We ran PET-OMATPES, in a cluster expansion on structures that the potential relaxed and DFT didn't on VNi15Al4 [P4/m] (pair: Al V) (remark: not scaled to DFT) and found that its proportion of anti-site defects at 1000 K (MLIP-based CE, DFT-scaled) is 80 % and its ordering energy from an MLIP-based cluster expansion, scaled to DFT is 4 meV/atom.

We ran r²SCAN on the (021) surface of Ag5Au2Al [Pbam] and found that its E_surf is 1.0 J/m2.

We ran r²SCAN on the (120) BaYFe2O5 surface [Pmma] and found that its E_surf is 0.9 J/m2.

When the (10-1) Mg5CdO6 surface [C2/m] is calculated with G₀W₀@r2SCAN, with the vacuum from r2SCAN, the E_vac − E_CBM (G0W0, most stable face) is 0.79 eV and the ionisation energy of the most stable surface (G₀W₀) is 6.46 eV.

When Ba15MgTe8O40 [P1] is calculated with r2SCANh, the calculated minimum direct energy gap is 4.02 eV, the calculated SOC-corrected band gap is 4.02 eV, the volumetric mass density is 6.27 g/cc and the E_compound − E_competing phases is 60 meV/atom.

We ran GGA-PBEsol on the (115) Y2NiGaSn5 surface [Amm2] (without spin polarization) and found that its E_surf is 0.9 J/m2.

We ran rev-vdW-DF2 on WSi15F64 [P-43m] and found that its ΔE_f is -3.1 eV/atom.

We ran r2SCAN+rVV10 on cubic Sr2Si [Fm-3m] and found that its net spin moment is 0.0 Bohr magnetons per atom.

When Gd3AsS2 [P-3m1] is calculated with r²SCAN, the bulk modulus is 87 GPa.

When the (114) surface of Ti4NbIn3 [I4/mmm] is calculated with r²SCAN, the E_surf is 1.7 J/m2.

When the (21-30) surface of Lu6TaBi2 [P-62m] is calculated with r²SCAN, the E_surf is 1.0 J/m2.

When the (110) B2 ZrZn surface is calculated with r²SCAN (remark: on (110)), the r2SCAN activation energy for H2 dissociation from the gas phase is 0 eV.

When Ca2Au2Bi [P4/mbm] is calculated with r2SCAN+rVV10, the volumetric mass density is 9.24 g/cc, the E_compound − E_competing phases is 41 meV/atom, the cohesive energy E_c is 3.72 eV/atom and the D(E_F) is 0.31 per eV per atom.

When the (30-1) YSc3O6 surface [P2_1/m] is calculated with r2SCAN+rVV10, the semilocal EA is 3.54 eV and the semilocal ionization energy is 6.70 eV.

We ran r2SCAN+U on CdMnTeO6 [P312] and found that its mean atomic volume is 12 Å³/atom.

We ran r2SCAN+D4 on orthorhombic Bi2Se3 [Pnma] and found that its net spin moment is 0.0 Bohr magnetons per atom.